Simulation summary

Q: What does r2SCAN+rVV10 give for the reaction HfCp(NMe2)3 → C11H22HfN3* + H* (by C-H scission; HfCp(NMe2)3 = (cyclopentadienyl)tris(dimethylamido)hafnium) at a full inhibitor layer of butanoic acid (bound by nPrCOOH → C4H7O* + O* + ½ H2; 4.0 per nm²), less one molecule per cell, on W(110) (clean surface) (1.48 nm² cell)?
A: The Bader net atomic charge of the reacting W at the saddle point is 0.53 e, the Bader net atomic charge of the reacting C at the saddle point is -0.45 e and the Bader net atomic charge of the reacting H at the saddle point is -0.07 e.